DFT results

Calculations on amorphous germanium-arsenic-selenium (38 at.% Ge, 31 at.% As and 31 at.% Se) with r2SCAN+rVV10 (remark: a learned potential made the glass) yield a constant-volume specific heat (harmonic approximation, 500 K) of 0.324 J/g·K and a constant-volume specific heat (harmonic approximation, 600 K) of 0.326 J/g·K.
With r2SCAN, we obtain for cobalt-boron-phosphorus metallic glass (70 at.% Co, 12 at.% B and 18 at.% P) (remark: a learned potential made the glass) a constant-volume specific heat (harmonic approximation, 500 K) of 0.490 J/g·K and a constant-volume specific heat (harmonic approximation, 600 K) of 0.498 J/g·K.
Calculations on a-Si$_{30.6}$Sr$_{10.5}$Al$_{2.6}$O$_{18}$N$_{38.3}$ with r2SCAN+rVV10 (remark: a learned potential made the glass) yield a constant-volume specific heat (harmonic approximation, 500 K) of 0.754 J/g·K and a constant-volume specific heat (harmonic approximation, 600 K) of 0.799 J/g·K.
Calculations on a-SiCN:H (23 at.% Si, 20 at.% C, 31 at.% N and 26 at.% H, 2.621 g/cc) with r2SCAN+rVV10 (remark: a learned potential made the glass) yield a constant-volume specific heat (harmonic approximation, 500 K) of 1.19 J/g·K and a constant-volume specific heat (harmonic approximation, 600 K) of 1.30 J/g·K.